First-principles data

HBr adspecies on the Al termination of Al3Ta(110) | r²SCAN+rVV10//rev-vdW-DF2 (remark: the same calculation in rev-vdW-DF2 missed its lab check) | chemisorption or physisorption energy (negative if bound): -0.30 eV
HfCl4 adsorbed on fluorinated monoclinic ZrO2(-111), with 18.0 F per nm², coverage 0.75 per nm², intact | RPA@PBEsol//r²SCAN+rVV10 (remark: not checked against measurements; the surface is metastable, as it has a lower form; a bond of the surface opens) | E_slab+ads − E_slab − E_ads,free: -0.76 eV
NH2 adsorbed on amorphous Si3N4 with 4.3 NH2 and 4.3 NH per nm², associative (non-dissociative) adsorption at 0.86 nm⁻² | HSE06-D3//r²SCAN+rVV10 (remark: not checked against measurements; one small patch, and a learned potential made the glass; the surface is metastable, as it has a lower form; a bond of the surface opens) | E_slab+ads − E_slab − E_ads,free: -1.55 eV
tBuNH2 adsorbed on fluorinated monoclinic HfO2(-111), with 18.3 F per nm², associative (non-dissociative) adsorption at 0.76 nm⁻² | r²SCAN+rVV10 (remark: not checked against measurements; the surface is metastable, as it has a lower form; a bond of the surface opens) | E_slab+ads − E_slab − E_ads,free: -1.54 eV
AlMe2Cl adsorbed on a free monolayer of MoS2, with one top S in 16 missing, associative (non-dissociative) adsorption at 0.72 nm⁻² | RPA@PBEsol//r²SCAN+rVV10 (remark: not checked against measurements; counts from the monomer, though the vapour can be largely dimers) | E_slab+ads − E_slab − E_ads,free: -0.54 eV
CH3C(CH3)C(CH3)CH3 adsorbed on Ru/Si-terminated CsCl-type RuSi(110) | optB88-vdW//rev-vdW-DF2 (remark: the same calculation in rev-vdW-DF2 missed its lab check) | chemisorption or physisorption energy (negative if bound): -0.78 eV | formation energy referenced to gas-phase CH4 and H2: 3.68 eV
HCHO on F-precovered Ir(111) (13.6 F/nm²), slab cell with a surface area of 1.03 nm² | optB88-vdW//rev-vdW-DF2 (remark: the same calculation in rev-vdW-DF2 missed its lab check on clean surfaces) | chemisorption or physisorption energy (negative if bound): -1.79 eV
CH3I adsorbed on Si-terminated tetragonal MoSi2(112) | r²SCAN+rVV10//rev-vdW-DF2 (remark: the same calculation in rev-vdW-DF2 missed its lab check) | chemisorption or physisorption energy (negative if bound): -0.58 eV | reaction energy to form it from the gases CH4, HI and H2: 0.15 eV
BuPO3H2 adsorbed on Mo(110), with half a layer of O in threefold hollows (2×1), coverage 0.55 per nm², intact | r²SCAN+rVV10 (remark: not checked against measurements; at best metastable, as a reacted form is lower in r2SCAN+rVV10) | E_slab+ads − E_slab − E_ads,free: -2.46 eV
EtCOOH adsorbed on bare β-Mo2N(001), coverage 0.69 per nm², intact | r²SCAN+rVV10 in VASP (remark: this method missed its lab check; the surface is metastable, as it has a lower form) | E_slab+ads − E_slab − E_ads,free: -1.98 eV
H2O adsorbed on Si(100)-(2×1), with one H on each dimer atom, coverage 0.85 per nm², intact | HSE06-D3//r²SCAN+rVV10 (remark: not checked against measurements) | E_slab+ads − E_slab − E_ads,free: -0.23 eV
O3 adsorbed on bare bixbyite-structured In2O3(111), associative (non-dissociative) adsorption at 0.56 nm⁻² | RPBE-D3//r²SCAN+rVV10 (remark: at best metastable, as a reacted form is lower in r2SCAN+rVV10) | E_slab+ads − E_slab − E_ads,free: -0.35 eV